DFT results

[r²SCAN molecular dynamics] bare monoclinic HfO₂(001) in a rearranged form, recoil ejection of O from the surface, 1.06 nm² slab at 0 K, O launched along the outward normal from 1.59 Å below the top atom, 3 bonds to substrate Hf (remark: not checked against measurements; from the kinematics of one elastic head-on hit from behind, so not a sputtering threshold): minimum He ion energy to give the threshold recoil = 18.7 eV, minimum Ne ion energy to give the threshold recoil = 12.2 eV, minimum Ar ion energy to give the threshold recoil = 14.7 eV, minimum Kr ion energy to give the threshold recoil = 22.3 eV, minimum Xe ion energy to give the threshold recoil = 31.0 eV, minimum electron energy to give the threshold recoil = 81.1 keV
[HSE06] H interstitial near the Si(001) interface with SiO₂, 1.2 Å from interface 1 into the Si, q = +1: bonded to 2 Si, q = -1: bonded to 1 Si (remark: one site in one model): net spin moment (charge state +1) = 0.00 μB, length of the H atom's shortest bond, to Si (charge state +1) = 1.623 Å, intrinsic atomic orbital (IAO) charge of the H atom (charge state +1) = -0.17 e
[rev-vdW-DF2 on r²SCAN+rVV10 geometries] Ta₃N₅ (amorphous), reaction Ta-N + CH3OH → Ta-OCH3 + H-N of one molecule with one Ta-N bond, attack at the Ta of one TaN6 unit, on a typical 2.04 Å bond whose leaving N is shared by 4 Ta at 99°, 112° and 127° to it (remark: the same calculation in r2SCAN+rVV10 missed its lab check on reaction energies; a learned potential made the glass; other bonds change too; the search is unsure in glasses with a metal; the molecule splits at another bond first; the attacked bond doesn't fully break): reaction energy (from the free gas and the empty glass, negative if favourable) = 0.96 eV
[r²SCAN+rVV10] α-cristobalite SiO₂(101) with 4.9 Q3 silanols (single Si-OH) per nm², reaction O-La(iPrCp)2* + O3 → O-La(iPrCp)(iPrCpO3)* (oxidant's insertion; following O-H* + La(iPrCp)3 → O-La(iPrCp)2* + iPrCpH; the grafted La is bonded to two O and two OH of the surface), periodic surface cell, 1.63 nm² (remark: not checked against measurements; a barrierless path may exist; a higher saddle may lie on the way; one determinant describes ozone poorly; other bonds change too; the reference surface relaxed to a lower form): reverse barrier = 2.52 eV
[RPBE//r²SCAN+rVV10] diamond(111), with one H on each top C atom, after replacing 1.1 H per nm² by Cl, reaction H(surface) + HCl(g) → Cl(surface) + H2(g), 0.88 nm^2 surface supercell (remark: r2SCAN+rVV10 missed its lab check on metals): mean reaction energy (from zero up to this coverage) = 0.98 eV
[LAK on r²SCAN geometries] amorphous ternary oxide containing gallium and zinc in a mole ratio of 2 to 1, O atom (bonded to 2 Ga and 1 Zn; 3.47 Å from the defect) at an O vacancy (charge +2; the missing O was bonded to 2 Ga and 1 Zn; nearest metals Ga at 2.0 Å, Ga at 2.3 Å, Zn at 2.5 Å, Ga at 3.1 Å and Ga at 3.4 Å) (remark: such values missed their lab check; a learned potential made the glass; includes a lasting rearrangement of the glass): quadrupole coupling C_Q of ¹⁷O = -4.07 MHz
[r2SCAN] amorphous 1:3:2 indium-gallium-zinc oxide, Zn atom (bonded to 4 O; 2.58 Å from the defect) at interstitial H (charge -1; as a hydroxyl; nearest metals Zn at 2.6 Å, Zn at 2.7 Å, Ga at 2.7 Å, In at 2.8 Å and Ga at 2.9 Å) (remark: such values missed their lab check; a learned potential made the glass; metals trap two of the electrons, and in HSE06 such forms are almost never as stable as charge +1): quadrupole coupling C_Q of ⁶⁷Zn = 29.3 MHz, field-gradient asymmetry η = 0.24
[DD-r²SCAN] cubic BN, Mn_B defect, net magnetization 3 μB (q = +1), 4 μB (q = 0), metastable geometry for q = +1 (remark: such values missed their lab check): vertical emission energy if radiative (electron capture at charge +1) = 4.18 eV, vertical photoionization energy (electron release from charge 0) = 5.39 eV, vertical emission energy if radiative (hole capture at charge 0) = 1.29 eV, vertical photoionization energy (hole release from charge +1) = 2.49 eV
[HSE06 on r²SCAN geometries] amorphous 1:1:2 indium-gallium-zinc oxide, Ga atom (bonded to 4 O; 3.98 Å from the defect) at an O vacancy holding one H (charge +1; as H on metal; the missing O was bonded to 1 In and 2 Zn; nearest metals Zn at 1.9 Å, Zn at 1.9 Å, In at 2.8 Å, Ga at 3.2 Å and Ga at 3.4 Å) (remark: such values missed their lab check; a learned potential made the glass): quadrupole coupling C_Q of ⁷¹Ga = 12.5 MHz
[DD-r²SCAN] diamond cubic Si [Fd-3m], Al on Si's site next to Al on Si's site, net spin 1 μB at charge -1 and 0 μB at charge -2 (remark: the pair isn't bound at some charges; such barriers missed their lab check, and real ones can be far lower): classical capture barrier from the configuration-coordinate curves (electron capture at charge -1) = 0.01 eV, Marcus capture barrier (electron capture at charge -1) = 0.01 eV, Marcus capture barrier (hole capture at charge -2) = 0.98 eV
[r²SCAN+rVV10 on rev-vdW-DF2 geometries] bare ZnO(101̄0) in the wurtzite structure, ordered monolayer of the phosphonic acid C12H11O3P (R-PO(OH)2 → RPO3H* + H*, R = biphenyl-4-yl, H* on a surface anion) (remark: not checked against measurements; a small difference, which magnifies errors; at one density or more, protons moved, so the layer isn't quite the equation's product): reaction energy per added molecule (on going from 2.39 to 2.98 per nm², negative if favourable) = -4.0 eV, reaction energy per added molecule (on going from 2.98 to 3.98 per nm², negative if favourable) = -3.3 eV
[PBEsol ΔSCF on r²SCAN+rVV10 geometries] bare m-ZrO₂(1̄11) surface, surface Zr atom (bonded to 6 O, and to F of the adsorbate; 1.2 Å below the adsorbate-free surface's top heavy atom) beside intact adsorbed CF4, at a coverage of 0.75/nm² (remark: its lab check passed, but had no case like this; less sure for a transition metal in a compound): core-level Zr 3d5/2 binding-energy shift (relative to the substrate's own line) = 0.19 eV